Calculated properties

Rb$_3$Ag$_2$Br$_7$ in I4/mmm / HSE06 hybrid DFT / theoretical E$_{gap}$: 0.00 eV
VSF$_3$ in P2$_1$/c / HSE06 hybrid DFT / theoretical E$_{gap}$: 2.09 eV
CsK$_3$Cd$_2$Pb$_2$ in Pm / HSE06 hybrid DFT / theoretical E$_{gap}$: 0.30 eV
LaYO$_2$Br$_2$ in P4mm / HSE06 hybrid DFT / theoretical E$_{gap}$: 5.35 eV
LiPbF$_3$ in R3c / HSE06 hybrid DFT / theoretical E$_{gap}$: 5.67 eV
La$_3$O$_3$(AsO$_4$) in C2/m / HSE06 hybrid DFT / theoretical E$_{gap}$: 5.34 eV
Ag$_5$O$_2$(PO$_4$)$_2$ in P-1 / HSE06 hybrid DFT / theoretical E$_{gap}$: 1.46 eV
Ag3GeF6 in Pnnm / HSE06 hybrid DFT / theoretical E$_{gap}$: 0.00 eV
Li$_2$SbAsS$_4$ in Imma / HSE06 hybrid DFT / theoretical E$_{gap}$: 1.65 eV
Mg3(BO3)2 in R-3c / HSE06 hybrid DFT / theoretical E$_{gap}$: 5.95 eV
AgPH$_2$S$_4$ in P1 / HSE06 hybrid DFT / theoretical E$_{gap}$: 3.55 eV
Lu2HgO4 in C2/m / r2SCAN meta-GGA / theoretical E$_{gap}$: 2.48 eV